Calculated properties

DFT (r2SCAN) predicts that ScCuBe4 (P6222, no. 180) has a ΔEf of -0.21 eV/atom.